First-principles data

## junction between In0.25Ga0.75P0.375Sb0.625 and InAs1−xPx (x = 0.5), pseudomorphic on InP(001)
HSE06 + SOC results
VBO (In0.25Ga0.75P0.375Sb0.625 relative to InAs0.5P0.5): 0.573 eV
calculated band gap of InAs0.5P0.5: 0.834 eV

## Y3Al5O12(110) [Ia-3d] with a BeS(110) [F-43m] overlayer
r2SCAN+rVV10 with HSE06 band edges results
VBO (BeS relative to Y3Al5O12): 2.40 eV
CBO (BeS relative to Y3Al5O12): 0.23 eV

## P6422 TaSi2(0001) on P212121 BaGeO3(001)
r2SCAN+rVV10 with HSE06 band edges results
remark: this method failed a lab check: a barrier's change between two metals on one substrate
electron barrier height: 0.22 eV
hole barrier height: 5.29 eV

## PrMg(110) [Pm-3m] on a GaAs(110) [F-43m] substrate
r2SCAN+rVV10 with HSE06 band edges results
remark: this method failed a lab check: a barrier's change between two metals on one substrate; 4f levels left out
electron barrier height: 0.55 eV
hole barrier height: 0.76 eV

## I4/mmm VNi3(101) on P63mc ZnS(10-10) [4H polytype]
r2SCAN+rVV10 results
shortest nearest-neighbour distance across the interface: 2.16 Å
dipole-induced potential shift at the interface: 0.27 eV

## BaZnF4(010) [Cmc2_1]/PdS2(001) [Pbca]
r2SCAN+rVV10 results
ideal work of separation (W_sep): 0.31 J/m2
shortest nearest-neighbour distance across the interface: 2.85 Å
dipole-induced potential shift at the interface: 0.14 eV

## P4/mbm Hf3Ge2(100) on P42/mnm SnO2(100)
r2SCAN+rVV10 results
remark: this method failed a lab check: work of separation
ideal work of separation (W_sep): 3.79 J/m2

## ScPd2Ga/c-BN(110) contact
r2SCAN results
interface energy per unit area: 2.72 J/m2

## YOF(01-12) [R-3m]/WN(0001) [P-6m2]
r2SCAN+rVV10 results
remark: this method missed its lab check
bulk static ε_zz of the film material (z along the film normal): 12.1
optical dielectric constant of the film's bulk crystal along the film normal: 3.31

## R32 Ni3Se2(10-11) on Pbam PbZrO3(001)
r2SCAN+rVV10 results
remark: this method failed a lab check: work of separation
ideal work of separation (W_sep): 0.86 J/m2

## a-Hf0.6Si0.4O1.22N0.52–4H-SiC interface
r2SCAN with hybrid band edges results
remark: a learned potential made the glass; this method failed a lab check: barrier for electrons
CBO (Hf0.6Si0.4O1.22N0.52 relative to 4H-SiC): 0.773 eV

## amorphous Zn1O0.73N0.18 on 4H-SiC
r2SCAN results
remark: a learned potential made the glass
density ρ of the insulating film: 5.049 g/cm3
high-frequency dielectric constant of the insulator: 4.873

## Cmcm ZrSi2(001) on I41/amd TiO2(112)
r2SCAN+rVV10 results
shortest nearest-neighbour distance across the interface: 1.69 Å
dipole-induced potential shift at the interface: -0.86 eV

## Pd(110) [Fm-3m]/AlGaAs2(100) [P-4m2] [zincblende (110)]
r2SCAN+rVV10 results
remark: this method failed a lab check: work of separation
ideal work of separation (W_sep): 3.18 J/m2

## YGe/ZnTe(110) contact
r2SCAN results
interface energy per unit area: 0.00 J/m2

## YNi2(110) [Fd-3m]/As2Te3(001) [C2/m]
r2SCAN+rVV10 results
remark: this method failed a lab check: work of separation
ideal work of separation (W_sep): 2.75 J/m2